First-principles data

When CuAl₂S₄ (Fd3̄m) is calculated with r²SCAN, for the best-conducting or the mean polarisation, the lowest plasmon resonance energy (max-conductivity or avg. polarization) is 1.69 eV.

We ran r²SCAN, for the best-conducting or the mean polarisation on LiGa₂ (P6₂22) and found that its lowest plasmon resonance energy (max-conductivity or avg. polarization) is 13.60 eV.

When VC (P63/mmc) is calculated with r²SCAN+rVV10, for the best-conducting or the mean polarisation (remark: above a zero of ε1 at 1.36 eV that is too damped to count), the lowest plasmon resonance energy (max-conductivity or avg. polarization) is 12.84 eV.

When MgPtSn (F4̄3m) (wavelength: 633, thickness: 10) is calculated with PBEsol, for the best-conducting or the mean polarisation, the lowest plasmon resonance energy (max-conductivity or avg. polarization) is 2.65 eV.

When Ti₅Ge₃ (P6₃/mcm) is calculated with r²SCAN, for the best-conducting or the mean polarisation (remark: above a zero of ε1 at 0.97 eV that is too damped to count), the lowest plasmon resonance energy (max-conductivity or avg. polarization) is 18.46 eV.

We ran r²SCAN, for the best-conducting or the mean polarisation on BaAg (Cmcm) (remark: above a zero of ε1 at 4.19 eV that is too damped to count) and found that its lowest plasmon resonance energy (max-conductivity or avg. polarization) is 7.46 eV.

We ran r²SCAN, for the best-conducting or the mean polarisation on Sr₂Y₄Bi₃O₄Te (P4/mmm) and found that its lowest plasmon resonance energy (max-conductivity or avg. polarization) is 2.09 eV.

When Na₃W₂O₇ (P4₂/mnm) is calculated with r²SCAN+rVV10, for the best-conducting or the mean polarisation, the lowest plasmon resonance energy (max-conductivity or avg. polarization) is 1.78 eV.

We ran PBEsol, for the best-conducting or the mean polarisation on LaNiO3 (R-3c) (wavelength: 555, thickness: 200) (remark: above a zero of ε1 at 2.38 eV that is too damped to count) and found that its lowest plasmon resonance energy (max-conductivity or avg. polarization) is 12.64 eV.

We ran r²SCAN, for the best-conducting or the mean polarisation on C₁₀H₂F₃ (Amm2) and found that its lowest plasmon resonance energy (max-conductivity or avg. polarization) is 2.20 eV.

When Ba₈O₇ (R3̄m) is calculated with r²SCAN, for the best-conducting or the mean polarisation, the lowest plasmon resonance energy (max-conductivity or avg. polarization) is 1.41 eV.

We ran r²SCAN, for the best-conducting or the mean polarisation on HfN (P6₃/mmc) and found that its lowest plasmon resonance energy (max-conductivity or avg. polarization) is 3.44 eV.

We ran r²SCAN, for the best-conducting or the mean polarisation on Sr₂Cd₁₇ (R3̄m) and found that its lowest plasmon resonance energy (max-conductivity or avg. polarization) is 8.46 eV.

When NaTa2CN2 (P-3m1) is calculated with r²SCAN, for the best-conducting or the mean polarisation (remark: above a zero of ε1 at 0.97 eV that is too damped to count), the lowest plasmon resonance energy (max-conductivity or avg. polarization) is 8.95 eV.

When CaNd₃Te₄ (I4/mmm) is calculated with r²SCAN, for the best-conducting or the mean polarisation, the lowest plasmon resonance energy (max-conductivity or avg. polarization) is 1.86 eV.

When Ba₃LaZr₂Ti₂N₈ (Cm) is calculated with r²SCAN+rVV10, for the best-conducting or the mean polarisation, the lowest plasmon resonance energy (max-conductivity or avg. polarization) is 0.98 eV.

When MgTi2Ta2N5 (R-3m) is calculated with r²SCAN, for the best-conducting or the mean polarisation (remark: above a zero of ε1 at 0.50 eV that is too damped to count), the lowest plasmon resonance energy (max-conductivity or avg. polarization) is 2.45 eV.

When Mg₂AlTi₉N₁₂ (P3̄m1) is calculated with r²SCAN, for the best-conducting or the mean polarisation, the lowest plasmon resonance energy (max-conductivity or avg. polarization) is 2.05 eV.

We ran r²SCAN, for the best-conducting or the mean polarisation on Y₄TaN₅ (I4/m) and found that its lowest plasmon resonance energy (max-conductivity or avg. polarization) is 1.96 eV.

When LiCu₃S₈ (R3̄) is calculated with r²SCAN, for the best-conducting or the mean polarisation, the lowest plasmon resonance energy (max-conductivity or avg. polarization) is 1.96 eV.

We ran r²SCAN, for the best-conducting or the mean polarisation on Na2Ca2Bi3 (I213) (remark: above a zero of ε1 at 0.11 eV that is too damped to count) and found that its lowest plasmon resonance energy (max-conductivity or avg. polarization) is 10.07 eV.

When Cs₂Co₃NbS₄ (C222) (wavelength: 633, thickness: 10) is calculated with r²SCAN, for the best-conducting or the mean polarisation (remark: above a zero of ε1 at 0.39 eV that is too damped to count), the lowest plasmon resonance energy (max-conductivity or avg. polarization) is 13.63 eV.

When LiMg₂Ga₄ (I4/mmm) is calculated with r²SCAN, for the best-conducting or the mean polarisation, the lowest plasmon resonance energy (max-conductivity or avg. polarization) is 13.24 eV.

When LiMg₄Cu₄Ge₄ (P4̄3m) is calculated with r²SCAN+rVV10, for the best-conducting or the mean polarisation, the lowest plasmon resonance energy (max-conductivity or avg. polarization) is 1.98 eV.

We ran r²SCAN, for the best-conducting or the mean polarisation on AlTi₃N₂ MAX phase (remark: above a zero of ε1 at 0.60 eV that is too damped to count) and found that its lowest plasmon resonance energy (max-conductivity or avg. polarization) is 15.86 eV.

When K₂C₆F (P3̄m1) is calculated with r²SCAN, for the best-conducting or the mean polarisation, the lowest plasmon resonance energy (max-conductivity or avg. polarization) is 2.70 eV.

When Al₂WN₃ (I4/mmm) is calculated with r²SCAN, for the best-conducting or the mean polarisation, the lowest plasmon resonance energy (max-conductivity or avg. polarization) is 3.07 eV.

We ran r²SCAN, for the best-conducting or the mean polarisation on NaBi₃ (Pmmm) and found that its lowest plasmon resonance energy (max-conductivity or avg. polarization) is 4.66 eV.

We ran r²SCAN, for the best-conducting or the mean polarisation on CaAg (Cmcm) and found that its lowest plasmon resonance energy (max-conductivity or avg. polarization) is 4.08 eV.

We ran r²SCAN, for the best-conducting or the mean polarisation on Na₇SrMgPd (P4mm) and found that its lowest plasmon resonance energy (max-conductivity or avg. polarization) is 6.41 eV.

We ran r²SCAN, for the best-conducting or the mean polarisation on CuAl4 (Cmmm) and found that its lowest plasmon resonance energy (max-conductivity or avg. polarization) is 15.55 eV.

We ran r²SCAN, for the best-conducting or the mean polarisation on Ba₂Mg₁₇ (R3̄m) and found that its lowest plasmon resonance energy (max-conductivity or avg. polarization) is 10.02 eV.